Computed values

Cs$_3$BiSe$_3$ (P2$_1$3, #198) by r2SCAN+rVV10 -> conduction-band effective mass 3.00 m_e
La$_2$HfN$_2$Se$_2$ (I4/mmm, #139) by DFT (r2SCAN) -> conduction-band effective mass 0.35 m_e
Cs2Ac2Ti3O10 (I4/mmm) by DFT (r2SCAN) -> conduction-band effective mass 0.72 m_e
KTlSO$_4$ (P2$_1$/m, #11) by DFT (r2SCAN) -> conduction-band effective mass 1.00 m_e